Calculated properties

the second transition state in the aqueous cleavage of the Sn-O bond of Sn(OH)3-OSi(OH)3 (a cluster model of a silicate of Sn) by HF2⁻ (3 further explicit waters, etchant at 1 mol/L, a path on which the metal first binds the new group; at this point: Sn-F forms and 2 H transfers) was studied in ωB97M-V/SMD//B3LYP-D4, where its Sn-O Wiberg bond order (bond to the leaving group) equals 0.48, its intrinsic atomic orbital charge on the central Sn equals 2.00 e, its intrinsic atomic orbital charge on the leaving O equals -1.03 e and its Sn-F Wiberg bond order (forming bond) equals 0.05.
A pair made of a B substitutional on Ga and a Sn substitutional on Ga (BGa–SnGa) in GaAs (charge +1, atom: As with 1 B at 2.17 Å, 2 Ga at 2.51 Å and 1 Sn at 2.63 Å, 2.2 Å from the defect) was studied in r2SCAN, where its Bader charge of As (ground state) equals -0.53 e and its change in the Bader charge of As (from the perfect crystal) equals 0.14 e.
A surface Ge atom (bonded to 3 Ge, and to Cl of the adsorbate; 0.6 Å below the adsorbate-free surface's top heavy atom; one of 4 alike) beside intact adsorbed MoOCl4 on clean Ge(100)-p(2×2) surface with asymmetric dimers (adsorbed at an areal density of 0.78/nm²) was studied in r2SCAN+rVV10 (remark: at best metastable, as a reacted form is lower), where its shortest bond length Ge-Ge equals 2.46 Å, its longest bond length Ge-Ge equals 2.58 Å and its bond length Ge-Cl (to the adsorbate) equals 2.42 Å.
A surface N atom (bonded to 2 Ti; accepting an H bond from O; level with the adsorbate-free surface's top heavy atom) beside reacted O3 (split into HO2 (with H from the slab, on Ti) and O (on Ti)) on TiN(111), with a full layer of NH in the places of the next N (coverage 1.08 per nm²) was studied in r2SCAN+rVV10 (remark: an idealized termination; other products may be lower), where its shortest bond length N-Ti equals 1.80 Å, its longest bond length N-Ti equals 1.81 Å and its hydrogen-bond length from H to its acceptor (accepted from O) equals 1.67 Å.
Within PBEsol on r2SCAN geometries, an added La atom in a-Si3N4 (q = +1, mean over supercells) (remark: not checked against measurements; a learned potential made the glass; the guest binds to a flaw of the glass in some cells; a lower path may be missing) is found to have a barrier to migrate 10 Å from its lowest site of 5.84 eV.
Within rev-vdW-DF2, γ-TiAl(110), Al termination, with Cl in a subsurface interstitial site (indices of the four-atom cell, 1.5 Cl atoms/nm², most stable site 2.15 to 5 Å deep) (remark: this method missed its lab check on pure metals; metastable, as a structure with a displaced host atom lies lower) is found to have an absorption energy (Cl taken from gaseous HCl minus ½ H2, negative if exothermic) of 2.77 eV and an energy relative to Cl on the surface of 4.15 eV.
The O atom (of those within 4 Å) whose 1s level changes most at an O vacancy (charge +2) in amorphous In-Ga-Zn-O (In:Ga:Zn = 1:3:6) was studied in LAK with a full core hole on r2SCAN geometries (remark: such values missed their lab check; a learned potential made the glass; some sites aren't minima in HSE06; most sites include a lasting rearrangement of the glass), where its onset of the O K-edge absorption (where the cross-section reaches 0.25 Mb, with 1 eV broadening, calibrated to ZnO's measured peak, mean over the 3 sites where it's bonded to 1 Ga and 2 Zn) equals 531.76 eV, its onset of the O K-edge absorption (where the cross-section reaches 0.25 Mb, with 1 eV broadening, calibrated to ZnO's measured peak, mean over the 6 sites where it's bonded to 1 Ga and 3 Zn) equals 532.23 eV, its onset of the O K-edge absorption (where the cross-section reaches 0.25 Mb, with 1 eV broadening, calibrated to ZnO's measured peak, mean over the 4 sites where it's bonded to 1 In, 1 Ga and 1 Zn) equals 531.56 eV, its onset of the O K-edge absorption (where the cross-section reaches 0.25 Mb, with 1 eV broadening, calibrated to ZnO's measured peak, mean over the 7 sites where it's bonded to 1 In, 1 Ga and 2 Zn) equals 532.20 eV, its onset of the O K-edge absorption (where the cross-section reaches 0.25 Mb, with 1 eV broadening, calibrated to ZnO's measured peak, mean over the 3 sites where it's bonded to 1 In and 3 Zn) equals 531.70 eV and its onset of the O K-edge absorption (where the cross-section reaches 0.25 Mb, with 1 eV broadening, calibrated to ZnO's measured peak, mean over the 3 sites where it's bonded to 4 Zn) equals 531.90 eV.
the reaction CH* → C* + H* on Rh(100) was studied in harmonic transition-state theory on r2SCAN+rVV10//rev-vdW-DF2 (remark: the same calculation in rev-vdW-DF2 missed its lab check on barriers), where its log10 of the forward rate constant in s⁻¹ (200 °C) equals 8.0, its log10 of the forward rate constant in s⁻¹ (300 °C) equals 9.0, its log10 of the forward rate constant in s⁻¹ (400 °C) equals 9.6 and its log10 of the backward rate constant in s⁻¹ (300 °C, per site at unit coverages) equals 5.2.
Within HSE06, interstitial O near the interface of amorphous Al2O3 on amorphous InGaZnO4 (0.9 Å into the amorphous Al2O3 from interface 2, bonded to 2 O at charge +2, bonded to 3 Al at charge -2) (remark: one site in one model; not converged with the cell's size; its depth differs with its charge; this method missed its lab check; includes rebonding) is found to have a vertical level above valence band of amorphous InGaZnO4 (charge +1 to 0) of 3.37 eV, a relaxation energy after the vertical transition (charge +1 to 0) of 2.08 eV and a mass-weighted displacement ΔQ between the charge states (+1/0) of 19.9 amu^½ Å.
Within r2SCAN, cubic BN (F-43m) with C at 3.12% of the B positions and a dopant density of 2.7 × 10²¹ /cm³ (ordered doping, neutral 3m-symmetry centers, lattice parameters constrained to undoped r2SCAN values, excluding spin-orbit coupling) (remark: not checked against measurements) is found to have a shift on doping of the lowest level into which the conduction band edge splits (majority spin) of -1.914 eV, a spectral weight of the lowest level into which the conduction band edge splits (majority spin) of 9 %, a shift on doping of the second-lowest level into which the conduction band edge splits (majority spin) of 0.029 eV, a spectral weight of the second-lowest level into which the conduction band edge splits (majority spin) of 66 %, a shift on doping of the third-lowest level into which the conduction band edge splits (majority spin) of 0.454 eV and a spectral weight of the third-lowest level into which the conduction band edge splits (majority spin) of 23 %.
Within rev-vdW-DF2, isolated Pb atom on defective free-standing ML 1H-NbS2 (one V_S, upper S sublayer) (adatom arriving from the upper side, at its relaxed position) is found to have a shortest Pb-S distance of 2.92 Å.
Within BEEF-vdW on rev-vdW-DF2 geometries, an ordered monolayer of the carboxylic acid C5H10O2 (R-COOH → RCOO* + ½ H2, R = butyl) on bare WC(0001), ending in W (3.9 molecules per nm², 2 per cell) (remark: not checked against measurements) is found to have a work function of the uncoated surface of 5.11 eV.
Within binary-encounter-Bethe (BEB) theory on G0W0 levels//ωB97X-D3(BJ), gaseous SbH2F (name: fluorodihydridoantimony) (remark: not checked against measurements) is found to have a total electron-impact ionization cross section at 12 eV of 0.251 Å², a total electron-impact ionization cross section at 15 eV of 0.926 Å², a total electron-impact ionization cross section at 20 eV of 2.34 Å², a total electron-impact ionization cross section at 30 eV of 4.33 Å², a total electron-impact ionization cross section at 50 eV of 5.84 Å² and a total electron-impact ionization cross section at 70 eV of 6.15 Å².
Within LAK on r2SCAN geometries, an H on metal at an O vacancy holding one H (charge +1) in amorphous In-Ga-Zn oxide (In:Ga:Zn = 1:1:4) (remark: such values missed their lab check, which had only other elements; a learned potential made the glass; some sites include a lasting rearrangement of the glass) is found to have a size of the quadrupole coupling C_Q of ²H (mean over 18 sites) of 0.054 MHz, a size of the quadrupole coupling C_Q of ²H (lowest of 18 sites) of 0.036 MHz, a size of the quadrupole coupling C_Q of ²H (highest of 18 sites) of 0.099 MHz, a scatter (1σ) of the size of the quadrupole coupling C_Q of ²H (over 18 sites) of 0.017 MHz, a size of the quadrupole coupling C_Q of ²H (mean over the 6 sites where it's bonded to 1 Ga and 1 Zn) of 0.065 MHz and a size of the quadrupole coupling C_Q of ²H (mean over the 3 sites where it's bonded to 2 Zn) of 0.048 MHz.
Within HSE06, vanadium (V, which isn't a vacancy) on Si's site in Si2N2O (Cmc21) (charge 0, spin 1/2, about C1 symmetry, nucleus: Si with 1 O at 1.62 Å and 3 N at 1.70 to 1.73 Å, 3.01 Å from the atom with the most spin) (remark: the isotropic part lacks core polarization) is found to have a principal ²⁹Si hyperfine value (smallest in size) of -8.74 MHz, a principal ²⁹Si hyperfine value (middle in size) of -9.19 MHz and a principal ²⁹Si hyperfine value (largest in size) of -13.0 MHz.
An ordered alloy with germanium at a site fraction x = 1/8 on the gallium sublattice of GaN (P6_3mc, No. 186) (wurtzite, charge-neutral Ga7GeN8 supercell, space group P3m1, uniaxial tension along [0001], other stress components relaxed) was studied in r2SCAN (remark: run without spin, though a magnetic state lies lower at the highest stress), where its volume change (at 1% tensile strain) equals 0.5 %, its volume change (at 2.5% tensile strain) equals 1.3 %, its volume change (at 5% tensile strain) equals 2.8 %, its volume change (at 7.5% tensile strain) equals 4.4 %, its volume change (at 10% tensile strain) equals 6.1 % and its volume change (at 11.2% tensile strain) equals 7.0 %.